Calculated properties

[HSE06 ΔSCF on r2SCAN geometries] amorphous mixed oxide of indium, gallium and zinc in the atomic proportions 3:2:1, metal atom (of those within 4 Å) whose 1s level changes most at interstitial H (charge +1) (remark: not checked against measurements; a learned potential made the glass; some sites include a lasting rearrangement of the glass): 1σ width of the Ga 2p core-level shift (CLS) distribution for the 16 sites where that species is Ga = 0.26 eV, 1σ width of the In 3d core-level shift (CLS) distribution for the 12 sites where that species is In = 0.27 eV, 1σ width of the Zn 2p core-level shift (CLS) distribution for the 4 sites where that species is Zn = 0.21 eV